{"formula": "MoO₂(C₂H₄)Cl(a) → MoO₂Cl(a) + C₂H₄(a) on the molybdenum (110) surface", "xc": "rev-vdW-DF2", "Mo-C distance in the transition state (breaking bond) [Å]": 2.61, "magnitude of the transition state's imaginary frequency (rigid slab) [cm-1]": 82, "net Bader charge on the adsorbate in the transition state [e]": -2.15, "zero-point correction to the forward barrier [eV]": -0.01}